Calculated properties

Q: What does r2SCAN+rVV10//rev-vdW-DF2 give for HCHO adsorbed on Si-terminated NbSi2(10-12) (remark: the same calculation in rev-vdW-DF2 missed its lab check on binding energies; the surface itself rearranges)?
A: The harmonic free energy of adsorption at 10 Pa (200 °C) is -0.76 eV, the harmonic free energy of adsorption at 10 Pa (300 °C) is -0.50 eV and the harmonic free energy of adsorption at 10 Pa (400 °C) is -0.23 eV.

Q: What does rev-vdW-DF2 give for the band of the O-H stretch of hydrogen-bonded OH bonded to Si (the lower in wavenumber of 2 such; one mode per cell) at the reacting site after the step O-SiH3* + H2O → O-SiH2(OH)* + H2 (earlier: SiH3(NiPr2) binds at O-H and loses NiPr2 as HNiPr2) on Q³ α-cristobalite SiO2(101) surface (4.9 SiOH nm⁻²) (1.6 nm² cell) (remark: such values missed their lab check in r2SCAN+rVV10; the product may have lower forms)?
A: The harmonic wavenumber is 3285 cm-1.

Q: What does RPBE-D3//r2SCAN+rVV10 give for CF4 adsorbate on 4H-SiC(0001) with a complete Si–OH termination layer (coverage 1.02 per nm², intact) (remark: not checked against measurements; an idealized termination)?
A: The adsorption energy (negative if bound) is -0.14 eV.

Task: estimate the transition-state theory on rev-vdW-DF2//r2SCAN+rVV10 result for the reaction Hf(NMe2)4 → C8H23HfN4* + H* (by C-H scission; Hf(NMe2)4 = tetrakis(dimethylamido)hafnium) at a full inhibitor layer of trichloro(propyl)silane (bound by Si(nPr)Cl3 → SiC3H7Cl* + 2 Cl*; 1.3 per nm²), less one molecule per cell, on bare Ru(0001) slab (1.57 nm² cell, gas at 10 Pa) (remark: not checked against measurements; the inhibitors move aside, over an unknown barrier; with estimated vibrations).
Answer: Arrhenius activation energy of the reaction from the adsorbed state (250 °C) 0.44 eV, log10 of the rate constant of the reaction from the adsorbed state in s⁻¹ (250 °C) 8.9, log10 of the reverse rate constant in s⁻¹ (250 °C) 4.6 and log10 of the reaction probability per collision (250 °C) 0.0

Task: estimate the DD-PBE0 result for Cl on O's site in amorphous In-Ga-Zn oxide (In:Ga:Zn = 3:1:1) (at an O site originally bonded to Zn at 2.07 Å, In at 2.12 Å, In at 2.16 Å, In at 2.22 Å, Fermi level at the conduction band minimum, against ½Cl2 and ½O2) (remark: a learned potential made the glass; not checked against measurements; one site in one model).
Answer: formation energy (charge +1) 2.48 eV

Task: estimate the r2SCAN meta-GGA result for amorphous InGaZnO4 (quenching rate = 3 K/ps) containing one interstitial O2 molecule (charge 0, as a triplet O2 molecule, with O bonded to In at 2.58 Å, and O bonded to no metal) (remark: a learned potential made the glass).
Answer: O-O bond length 1.214 Å, highest harmonic wavenumber of the defect's atoms, with the host held 1480 cm-1 and mean Bader charge of that O -0.10 e

Q: What does ωB97M-V//r2SCAN+rVV10 with a CCSD(T) cluster correction give for the reaction AsH3(g) + Cl* → AsH2* + HCl(g) (exchange with a surface group; the two bonds swap partners) at a surface Ge atom next to Ge on Cl-covered Si(001)-2×1 (2.36 nm² cell) (remark: not checked against measurements)?
A: The adsorption energy before reaction (negative if bound) is -0.15 eV, the reaction energy (from the separated reactants to the separated products) is -0.14 eV and the reaction energy (from the separated reactants to the adsorbed products, before desorption) is 0.03 eV.

Task: estimate the r2SCAN meta-GGA result for solute hydrogen at the asymmetric Σ75 (3 -4 0)/(2 -11 10) interface between two body-centred cubic tungsten grains misoriented by 52.2° (lowest arrangement found, 2.66 solute atoms per nm²).
Answer: shortest H-W distance 1.89 Å, mean Bader charge of the H solute atoms -0.46 e and mean Voronoi volume of the H solute atoms 11.2 Å³

Q: What does PBEsol on r2SCAN+rVV10 geometries give for a free-standing (010) film of 6 cation layers cut from non-polar orthorhombic (Pbcn) Hf0.5Zr0.5O2 (indexed on a 4.9 × 5.7 × 5.2 Å cell, Hf and Zr in alternate planes, with 1 H2O taken up on each face per 26 Å² cell) (remark: not checked against measurements)?
A: The energy of the crystal that it was cut from relative to the bulk monoclinic (P21/c) phase is 146.2 meV per cation.

Task: estimate the ωB97M-V/C-PCM//B3LYP-D4 result for HCl-mediated Ga–N bond scission in the GaN model cluster Ga(OH)2(H2O)-NH2 in water (3 further explicit waters, etchant at 1 mol/L, its parts already together, a path on which the metal first binds the new group) (remark: this method missed its lab check; the metal has fewer neighbors than in many solids, so may react far more easily than its film; the metal may hold too few waters; ωB97M-V's barriers on metals are below measured ones).
Answer: Gibbs energy barrier at 25 °C (largest rise from the reactants or any minimum reached first) 35.3 kJ/mol and log10 of the Eyring rate per bond in s⁻¹ (25 °C, 1 mol/L of preassociated etchant) 6.6

Task: estimate the HSE06 on r2SCAN+rVV10 geometries result for wurtzite AlN with Ca on 8.33% of the cation sites and Hf on 8.33% of the cation sites ((0001) film at 0% biaxial strain, one quasi-random Al40Ca4Hf4N48 cell) (remark: this method missed its lab check).
Answer: calculated band gap (counting any defect levels) 3.70 eV

Task: estimate the transition-state theory on rev-vdW-DF2//r2SCAN+rVV10 result for Mo(CO)6 adsorbed on a full inhibitor layer of benzenethiol (bound by PhSH → C6H5* + S* + ½ H2; 2.0 per nm²), less one molecule per cell, on bare Mo(110) (1.54 nm² cell, gas at 10 Pa) (remark: not checked against measurements; the adsorbed molecule has taken so much charge that it has all but reacted; with estimated vibrations).
Answer: log10 of the equilibrium fractional coverage by the intact molecule, ignoring reactions (250 °C) 0.0